Computed values

crystal & space group & system & functional & remark & result & experiment \\
\hline
monoclinic HfMoN$_{6}$Zr$_{4}$ & Pm, monoclinic & - & r2SCAN+rVV10 & - & D(E) averaged from about 0.4 eV below to about 0.4 eV above E$_{F}$ 0.313 states/eV per atom & - \\
monoclinic Fe$_{5}$Ni$_{6}$Sn & C2/m, monoclinic & - & HSE06 hybrid DFT & - & D(E) averaged from about 0.4 eV below to about 0.4 eV above E$_{F}$ 0.283 states/eV per atom; spin polarization ratio near the Fermi energy -21.22 %; highest spin magnetic moment among all atomic sites 3.388 Bohr magnetons & - \\
tetragonal Al$_{2}$Co$_{3}$Ga$_{2}$Mn & P4/mmm, tetragonal & P4/mmm order with 17% unlike pairs & OFR2 & - & D(E) averaged from about 0.4 eV below to about 0.4 eV above E$_{F}$ 0.452 states/eV per atom; spin polarization ratio near the Fermi energy 0.50 %; highest spin magnetic moment among all atomic sites 2.508 Bohr magnetons & - \\
tetragonal Co$_{6}$NiTi & P4/mmm, tetragonal & P4/mmm order with 33% unlike pairs & N12 & - & D(E) averaged from about 0.4 eV below to about 0.4 eV above E$_{F}$ 1.281 states/eV per atom; spin polarization ratio near the Fermi energy -50.08 %; highest spin magnetic moment among all atomic sites 1.526 Bohr magnetons & - \\
trigonal Nb$_{2}$S$_{2}$Se$_{8}$Ti$_{3}$ & P3m1, trigonal & on the lattice of Nb2Sn3S2Se8 & HSE06 hybrid DFT & - & D(E) averaged from about 0.4 eV below to about 0.4 eV above E$_{F}$ 0.373 states/eV per atom & - \\
VCo3 & P63/mmc & - & r2SCAN+rVV10 & - & D(E) averaged from about 0.4 eV below to about 0.4 eV above E$_{F}$ 0.803 states/eV per atom & - \\
Ba3CaRu2Se9 & P-3m1 & - & DFT-LDA & - & D(E) averaged from about 0.4 eV below to about 0.4 eV above E$_{F}$ 0.857 states/eV per atom & - \\
trigonal Ni$_{12}$Si$_{7}$Ti$_{2}$ & P$\bar{3}$, trigonal & - & HSE06 hybrid DFT & - & D(E) averaged from about 0.4 eV below to about 0.4 eV above E$_{F}$ 0.396 states/eV per atom & - \\
Pt7Ge3Si & P-6m2 & - & HSE06 hybrid DFT & - & D(E) averaged from about 0.4 eV below to about 0.4 eV above E$_{F}$ 0.250 states/eV per atom & - \\
monoclinic Ag$_{5}$Mn$_{3}$ & P2/m, monoclinic & - & r2SCAN meta-GGA & - & D(E) averaged from about 0.4 eV below to about 0.4 eV above E$_{F}$ 0.442 states/eV per atom; highest spin magnetic moment among all atomic sites 4.433 Bohr magnetons & - \\
orthorhombic CoGeNb & Pnma, orthorhombic & +2.25% uniaxial strain along [001], other dimensions held & r2SCAN meta-GGA & - & D(E) averaged from about 0.4 eV below to about 0.4 eV above E$_{F}$ 0.567 states/eV per atom; strain energy E$_{s}$ 7.299 meV/atom; stress along the uniaxial loading direction (positive for tension) 7.445 GPa & - \\
orthorhombic AgNi & Pmma, orthorhombic & spins alternating (010) planes & DFT (PBEsol) & doubtful & D(E) averaged from about 0.4 eV below to about 0.4 eV above E$_{F}$ 1.488 states/eV per atom; highest spin magnetic moment among all atomic sites 0.333 Bohr magnetons & - \\
trigonal C$_{3}$CrTiW & P3m1, trigonal & - & r2SCAN-L & - & D(E) averaged from about 0.4 eV below to about 0.4 eV above E$_{F}$ 0.525 states/eV per atom; spin polarization ratio near the Fermi energy 18.62 %; highest spin magnetic moment among all atomic sites 0.397 Bohr magnetons & - \\
zeta-Mn$_{2}$N & - & - & HSE03 & doubtful: it relaxed to a cell whose proportions differ from the given one's by over 8% & D(E) averaged from about 0.4 eV below to about 0.4 eV above E$_{F}$ 0.152 states/eV per atom; spin polarization ratio near the Fermi energy -62.96 %; highest spin magnetic moment among all atomic sites 4.118 Bohr magnetons & ordered moment = 1.6 μB (orthorhombic, for Mn, 120 K) \\
FeCo2Ni2Pt & Amm2 & Amm2 order with 50% unlike pairs & OFR2 & - & D(E) averaged from about 0.4 eV below to about 0.4 eV above E$_{F}$ 0.943 states/eV per atom; spin polarization ratio near the Fermi energy -58.74 %; highest spin magnetic moment among all atomic sites 2.886 Bohr magnetons & - \\
hexagonal C$_{2}$GaHf$_{3}$ & P6$_{3}$/mmc, hexagonal & - & r2SCAN meta-GGA & - & D(E) averaged from about 0.4 eV below to about 0.4 eV above E$_{F}$ 0.218 states/eV per atom & - \\
Zr4NO & Pmmm & - & MS-B86bl & - & D(E) averaged from about 0.4 eV below to about 0.4 eV above E$_{F}$ 0.476 states/eV per atom & - \\
trigonal N$_{2}$NbTa & P$\bar{3}$m1, trigonal & on the lattice of TaMoN2 & LAK & - & D(E) averaged from about 0.4 eV below to about 0.4 eV above E$_{F}$ 0.251 states/eV per atom & - \\
orthorhombic Al$_{2}$CoNbW$_{2}$ & Pmma, orthorhombic & - & MS-B86bl & - & D(E) averaged from about 0.4 eV below to about 0.4 eV above E$_{F}$ 0.823 states/eV per atom & - \\
tetragonal Al$_{4}$Co$_{5}$NiTi$_{2}$ & I4/mmm, tetragonal & +0.5% uniaxial strain along [001] & OFR2 & - & D(E) averaged from about 0.4 eV below to about 0.4 eV above E$_{F}$ 0.694 states/eV per atom & - \\
tetragonal AlMn$_{2}$Pd$_{3}$ & P4mm, tetragonal & spins ferromagnetic & r2SCAN meta-GGA & - & D(E) averaged from about 0.4 eV below to about 0.4 eV above E$_{F}$ 0.433 states/eV per atom; spin polarization ratio near the Fermi energy -30.62 %; highest spin magnetic moment among all atomic sites 4.030 Bohr magnetons & - \\
monoclinic SbSe$_{4}$Te & C2/m, monoclinic & R-3m order & DFT-LDA & - & D(E) averaged from about 0.4 eV below to about 0.4 eV above E$_{F}$ 0.330 states/eV per atom & - \\
rhombohedral CaIr$_{3}$LaRh & R$\bar{3}$m, rhombohedral & on the lattice of SrCaIr3Rh & r2SCAN meta-GGA & - & D(E) averaged from about 0.4 eV below to about 0.4 eV above E$_{F}$ 0.740 states/eV per atom & - \\
orthorhombic IrO$_{4}$Ru & Pmn2$_{1}$, orthorhombic & +2.4% biaxial strain in the (001) plane & DFT-LDA & doubtful: the average over energy may be far from the value at the Fermi level itself, and can even change the other way & D(E) averaged from about 0.4 eV below to about 0.4 eV above E$_{F}$ 0.537 states/eV per atom & - \\
L12 CrPd$_{3}$ & - & - & DFT-LDA & - & D(E) averaged from about 0.4 eV below to about 0.4 eV above E$_{F}$ 1.166 states/eV per atom; highest spin magnetic moment among all atomic sites 2.659 Bohr magnetons & - \\
hexagonal CuIn$_{4}$Ni$_{7}$ & P$\bar{6}$m2, hexagonal & - & r2SCAN meta-GGA & - & D(E) averaged from about 0.4 eV below to about 0.4 eV above E$_{F}$ 0.663 states/eV per atom & - \\
cubic IrLiSnZr & P$\bar{4}$3m, cubic & - & r2SCAN meta-GGA & - & D(E) averaged from about 0.4 eV below to about 0.4 eV above E$_{F}$ 0.498 states/eV per atom; energy relative to the F$\bar{4}$3m ordering 312.3 meV/atom & - \\
VMn3Te8 & R-3m & - & r2SCAN+rVV10 & - & D(E) averaged from about 0.4 eV below to about 0.4 eV above E$_{F}$ 0.428 states/eV per atom; spin polarization ratio near the Fermi energy 57.64 %; highest spin magnetic moment among all atomic sites 3.619 Bohr magnetons & - \\
tetragonal GeIr$_{2}$Ni$_{2}$Si & P4/mmm, tetragonal & - & DFT-LDA & - & D(E) averaged from about 0.4 eV below to about 0.4 eV above E$_{F}$ 0.662 states/eV per atom & - \\
orthorhombic BeCu$_{2}$Se$_{4}$Sn & Fmm2, orthorhombic & - & DFT (PBEsol) & doubtful: it relaxed to a cell whose proportions differ from the given one's by over 8% & D(E) averaged from about 0.4 eV below to about 0.4 eV above E$_{F}$ 0.205 states/eV per atom; energy relative to the I$\bar{4}$ ordering 11.40 meV/atom & - \\
trigonal Mo$_{3}$NbSe$_{6}$Te$_{2}$ & P3m1, trigonal & - & DFT-LDA & - & D(E) averaged from about 0.4 eV below to about 0.4 eV above E$_{F}$ 0.256 states/eV per atom & - \\
tetragonal Al$_{2}$Co$_{3}$Ga & I4/mmm, tetragonal & I4/mmm order with 67% unlike pairs & WC & - & D(E) averaged from about 0.4 eV below to about 0.4 eV above E$_{F}$ 0.542 states/eV per atom & - \\